Computed values

Compound; Symmetry; Functional; DOS within ~0.2 eV of EF [states/eV per atom]
TiS; P6̄m2; hybrid DFT (HSE06); 0.100